HSE06-D3(BJ) predicts that the band of the Si-O stretch of OH bonded to Si (mixed with the motion of the slab's own bonds; the lower in wavenumber of 2 such; 2 modes per cell) at the reacting site after the step O-SiMe3* + SiCl4 → O-SiCl3* + SiMe3Cl (earlier: SiMe3(NMe2) binds at O-H and loses NMe2 as HNMe2) on α-cristobalite SiO2(101) with 4.9 single silanols per nm² (1.6 nm² cell) (remark: the product may have lower forms) has an average bond length for the stretching mode of 1.624 angstrom.